Calculated properties

Crystal  Symmetry  Case  Method  Remark  Result
AlCl3 adsorbed on fluorinated MgO(111), with 13.1 bridging F per nm²  -  adsorbed without dissociation, 1.09/nm²  RPBE-D3//r2SCAN+rVV10  not checked against measurements  adsorption energy (against half a free Al2Cl6 molecule) 0.00 eV
β-phase Si3N4 (0001) surface with areal densities of 6.0 NH2/nm² and 6.0 NH/nm²  -  band of the N-H stretch of weakly hydrogen-bonded NH2 bonded to Hf and Si (the lower in wavenumber of 2 such; one mode per cell) at the reacting site after the step N-HfCl3* + NH3 → N-HfCl2(NH2)* + HCl (earlier: HfCl4 binds at N-H and loses Cl as HCl), cell area 1.5 nm²  DFT-PBEsol  not checked against measurements; the product may have lower forms; rough, from few k-points  infrared intensity (per cell, summed over both in-plane directions) 37 km/mol
a stack of α-In2Se3 (fourfold side down), α-In2Se3 (fourfold side down) and α-In2Se3 (fourfold side up) (bottom to top) in AbBcA BaAcB AcBbA stacking  -  sites lettered from the bottom, anions in capitals  DFT (LDA)  not checked against measurements; rough, as the gap is nearly or fully closed  spacing between the facing atomic planes of layers 1 and 2 (from the bottom) 2.843 Å; spacing between the facing atomic planes of layers 2 and 3 (from the bottom) 2.647 Å
the gas-phase reaction GaMe2(CF3) → GaMe2 + CF3  -  -  a collision-limit estimate on ωB97M(2)//PBE0-D3(BJ)  not checked against measurements  log10 of an upper bound on the high-pressure rate constant in s⁻¹ (200 °C) -17.9; log10 of an upper bound on the high-pressure rate constant in s⁻¹ (300 °C) -11.7; log10 of an upper bound on the high-pressure rate constant in s⁻¹ (400 °C) -7.3
BO adsorbed on the Rh (211) facet  -  -  rev-vdW-DF2  -  net Bader charge on the adsorbate -0.25 e; work function change on adsorption (one adsorbate per 1.07 nm²) 0.16 eV; highest harmonic wavenumber of the adsorbate 1220 cm-1
incorporated water (one molecule, as H2O or two hydroxyls) in amorphous In-Ga-Zn-O with [In]:[Ga]:[Zn] = 5:1:3  -  at a site beside a void where it rests at charge 0 as two hydroxyls, with O bonded to In at 2.09 Å, In at 2.21 Å, and O bonded to Zn at 2.06 Å, In at 2.16 Å, In at 2.45 Å, Fermi level at the conduction band minimum, against water vapour  HISS  a learned potential made the glass; not checked against measurements, and a related check on crystals missed; without dispersion; one site in one model; includes a lasting rearrangement of the glass  formation energy (charge 0) -1.35 eV
LaF3(0001)  -  reaction La* + NMe3(g) → La(NMe3)* at a top La atom (originally bonded to 9 F), 1.33 nm² cell  r2SCAN+rVV10  not checked against measurements  reaction energy of the ligand's uptake -0.99 eV
5-layer stack of BN in Ab Bc Ca Bc Ab stacking  -  stacking notation starts at the bottom, capitals mark anions  HSE06 on r2SCAN+rVV10 geometries  not checked against measurements  conduction band minimum relative to the vacuum above (at M) -1.136 eV; share of the conduction band minimum on layer 1 from the bottom 6 %; share of the conduction band minimum on layer 2 from the bottom 19 %; share of the conduction band minimum on layer 3 from the bottom 49 %; share of the conduction band minimum on layer 4 from the bottom 19 %; share of the conduction band minimum on layer 5 from the bottom 6 %
Si(100)-(2×1) slab with one OH at the same end of every dimer in a row and one H at the opposite end  -  B atom (bonded to 3 F, and to O of the surface) of intact adsorbed BF3, surface coverage 0.85 nm⁻²  PBEsol ΔSCF on r2SCAN+rVV10 geometries  not checked against measurements  core-level B 1s binding-energy shift (relative to B bonded to 3 F in gaseous BF3) -3.85 eV
InAs (F-43m) with Tl replacing 3.12% of the In atoms (5.6×10²⁰ cm⁻³)  -  neutral dopants periodically arranged on sites of -43m symmetry, undoped lattice constants from r2SCAN+rVV10  DFT-r2SCAN  not checked against measurements  mean nearest-neighbor distance of Tl 2.682 Å; displacement of Tl from the lattice site 0.00 Å; mean nearest-neighbor distance of the replaced atom in the undoped host 2.634 Å
MeC(NMe)2* + NH3* → MeC(NMe)(NHMe)* + NH2* on Ru(10-15)  -  HMe-amd: N,N'-dimethylacetamidine, Me-amd: N,N'-dimethylacetamidinate  rev-vdW-DF2  this method missed its lab check  activation barrier from the separately adsorbed reactants 0.85 eV
(001)-oriented ferroelectric BaTiO3 film (P4mm) sandwiched between short-circuited rhodium-terminated RhAl(001) electrodes  -  16 cation planes thick, ending in TiO2 below and BaO above, CsCl-type RhAl strained to fit the film, abrupt single-domain model, polarized toward the top interface, reached by spontaneous reversal from the opposite polarity  r2SCAN+rVV10  the same calculation in HSE06 missed its lab check; the electrode is strained by up to 5.7%  electron barrier (interface that the polarization points away from) 0.31 eV; electron barrier (interface that the polarization points toward) 0.47 eV; hole barrier (interface that the polarization points away from) 1.92 eV; hole barrier (interface that the polarization points toward) 1.76 eV
a shorted capacitor of wurtzite AlN (0001) between IrAl(110) electrodes  -  8 cation planes thick, CsCl-type IrAl strained to fit the film, abrupt single-domain model, planes counted from the interface that the polarization points away from  r2SCAN+rVV10  not checked against measurements; the electrode is strained by up to 5.8%  density of states at the Fermi level in cation plane 1 0.0043 per eV per cation; density of states at the Fermi level in cation plane 2 0.00053 per eV per cation; density of states at the Fermi level in cation plane 3 5e-05 per eV per cation; density of states at the Fermi level in cation plane 4 1e-05 per eV per cation; density of states at the Fermi level in cation plane 5 3.4e-05 per eV per cation; density of states at the Fermi level in cation plane 6 0.00028 per eV per cation
gas-phase reaction Ti(NMe2)3(OSiMe3) → Ti(NMe2)3 + OSiMe3  -  -  CCSD(T)//PBE0-D3(BJ)  not checked against measurements  bond dissociation enthalpy at 298 K 542.2 kJ/mol
bare Cu(111)  -  reaction [CH3O3S]* + HfCp(NMe2)3 → NMe2* + [CH3O3S]Hf(C5H5)(NMe2)2 (HfCp(NMe2)3 = (cyclopentadienyl)tris(dimethylamido)hafnium) at a full inhibitor layer of methanesulfonic acid (bound by MeSO3H → CH3SO3* + ½ H2; 5.4 per nm²), 1.48 nm² cell, gas at 10 Pa  transition-state theory on r2SCAN+rVV10  not checked against measurements; a surface atom is drawn up, over an unknown barrier; an inhibitor lifts off the surface, over an unknown barrier; from a constrained structure, not a true saddle; the reference layer relaxed to a lower form; with estimated vibrations  log10 of the prefactor of the reaction from the adsorbed state in s⁻¹ (250 °C) 12.7; log10 of the rate constant of the reaction from the adsorbed state in s⁻¹ (250 °C) -5.8
WC  P-6m2  Co migration by the vacancy mechanism, on W's site, paired with a vacancy of W  PBEsol on r2SCAN geometries  not checked against measurements; activation energies built on it missed their lab check  migration barrier (within the (001) plane) 3.58 eV; upper bound on the migration barrier (in all three dimensions) 4.21 eV; top of the highest hop in which the guest moves (above the lowest guest-vacancy pair) 2.62 eV
one K atom on free-standing monolayer h-BN with a Stone-Wales defect  -  where it lands from below  r2SCAN+rVV10  the atom heals the defect  Bader charge of K 0.17 e; Hirshfeld moment of K 0.76 μB; net spin moment 1 μB; shortest K-N distance 3.55 Å; shortest K-B distance 3.57 Å
tetragonal PbTiO3  P4mm  Mg on Ti's site  r2SCAN with HSE06 band edges + a polaron self-interaction correction  such peaks were too low in GaN  emission peak if radiative (electron capture at charge -1) 1.95 eV
bare W(110)  -  reaction Hf(MeCp)2Me(OMe) → Hf(MeCp)2(OMe)* + Me* (Hf(MeCp)2Me(OMe) = methoxo(methyl)bis(methylcyclopentadienyl)hafnium) at a full inhibitor layer of trimethoxy(propyl)silane (bound by Si(nPr)(OMe)3 → SiC5H13O2* + CH2O* + ½ H2; 2.0 per nm²), 1.48 nm² cell, gas at 10 Pa  transition-state theory on optB88-vdW//r2SCAN+rVV10  not checked against measurements; a product has no bond to the surface, and might desorb; an unconfirmed saddle; the inhibitors move aside, over an unknown barrier; the product can fall back, so it assumes a further step that takes 1 s; with estimated vibrations  log10 of the net rate per site in s⁻¹, ignoring competing reactions (150 °C) -13.5; log10 of the net rate per site in s⁻¹, ignoring competing reactions (250 °C) -12.3; log10 of the net rate per site in s⁻¹, ignoring competing reactions (350 °C) -13.0
rutile O2Sn  P42/mnm, No. 136  N_O-Ta_Sn associate, charge 0, atom: Ta with 1 N at 1.89 Å and 5 O at 2.01 to 2.15 Å, part of the defect  HSE06 ΔSCF on r2SCAN geometries  such values missed their lab check, which had only other elements; the frozen core may make Ta's shifts 10 to 20% too large  core-level Ta 4f binding-energy shift (relative to Ta on Sn's site at charge +1) -1.33 eV
HCl adsorbed on Si0.5Ge0.5(100), with OH on each dimer's Si and H on its Ge, on alternate sides of the row  -  coverage 0.82 per nm², intact  rev-vdW-DF2//r2SCAN+rVV10  not checked against measurements; one random arrangement of the alloy  adsorption energy (negative if bound) -0.48 eV
isolated neutral Ca–Au diatomic system  -  lowest electronic state obtained, classical binary collision, repulsive part of the potential only, energy in the centre-of-mass frame  scalar-relativistic Hartree-Fock  not checked against measurements  momentum-transfer cross section (at 100 eV) 4.50 Å²; momentum-transfer cross section (at 300 eV) 2.79 Å²; momentum-transfer cross section (at 1000 eV) 1.55 Å²; momentum-transfer cross section (at 3000 eV) 0.813 Å²
perovskite SrTiO3 with 2 Ti replaced by Zr in a supercell of 8 formula units  -  single quasirandom supercell relaxed to zero stress, Cc, pseudocubic axes ordered a ≤ b ≤ c  DFT-PBEsol  not checked against measurements; omits the quantum motion that keeps real SrTiO3 non-polar; includes local shifts around the defects  mean polar displacement of Ti along a 0.045 Å; mean polar displacement of Ti along b 0.045 Å; mean polar displacement of Ti along c 0.129 Å
clean C54-TiSi2(001) slab  -  C atom (bonded to 2 F and C, and to Si of the surface) of intact adsorbed hexafluorobutadiene, surface coverage 0.64 nm⁻²  PBEsol ΔSCF on r2SCAN+rVV10 geometries  its lab check passed, but had no case like this; the thin slab distorts; the surface is metastable, as it has a lower form; at best metastable, as a reacted form is lower  core-level C 1s binding energy (from the Fermi level, calibrated to one measured line) 288.23 eV